Simulation summary

Formula  Space group  System  Method  Remark  Result
AgCuSe (copper silver selenide)  P4/nmm  uniaxially strained by +1.5% along [110]  DFT-PBE  doubtful  density of states within about 0.2 eV of the Fermi energy 0.091 states/eV per atom
N$_{2}$TaV  Imm2  -  DFT-PBE  doubtful  density of states within about 0.2 eV of the Fermi energy 0.092 states/eV per atom
Bi2P2Se3  R-3m  -  DFT-r2SCAN  -  density of states within about 0.2 eV of the Fermi energy 0.244 states/eV per atom
ClHg$_{2}$P  P3m1  -  PBE+D4  -  density of states within about 0.2 eV of the Fermi energy 0.152 states/eV per atom
Si3C2  R3m  -4.5% biaxial strain in the (0001) plane  GFN1-xTB (tight binding)  -  density of states within about 0.2 eV of the Fermi energy 0.162 states/eV per atom
NbS$_{3}$SeW  -  nanosheet  DFT (LDA)  -  density of states within about 0.2 eV of the Fermi energy 0.527 states/eV per atom
body-centered tetragonal tin  I4/mmm  uniaxially strained by -2.4% along [100]  DFT (LDA)  -  density of states within about 0.2 eV of the Fermi energy 0.540 states/eV per atom; mean magnitude of the group velocity on the Fermi surface 15.09 10⁵ m/s
Ba$_{2}$IrLaO$_{6}$  Fm-3m  -  DFT-PBE  doubtful  density of states within about 0.2 eV of the Fermi energy 0.352 states/eV per atom